First-principles data

According to r2SCAN+rVV10, the etch step (*Ge)SiHF2 + HF(g) + H2O(g) → *GeH + H2O(g) + SiHF3(g) (HF breaking the last Si-Ge back bond, with H2O as the proton's relay) on Ge(111):H (1 H per top Ge) (1.25 nm² supercell) (remark: other bonds change too) has a bond length d_Ge–H in the product for the bond formed in the reaction of 1.54 Å.